DFT results

Within SOGGA, a neutral S vacancy defect (next to 2 Ag and 3 Cr) in Ag2Cr3TaS8 (P2/m) (28-atom cell) (remark: not the ground state) is found to have a total magnetic moment per cell of 18 Bohr magnetons and a highest spin moment of any atom of 2.884 Bohr magnetons.

Within DFT-PBEsol, a neutral Al vacancy defect in Hf2FePdCu2Al2 (Pmm2) (32-atom cell, from the pure elements) is found to have a defect formation energy of 3.4 eV.

CuInTe2 (Pmn21) was studied in DFT-HSE06, where its CBM effective mass equals 0.06 mₑ. Experimentally, CuInTe2 (I-42d) has an electron mass of 0.16 m_e (density-of-states, from fit to transport data, fit to electrical data).

The (110) face of RhCo (I41/amd) (7.7 Å film) was studied in DFT-PBEsol, where its surface formation energy equals 2.8 J/m².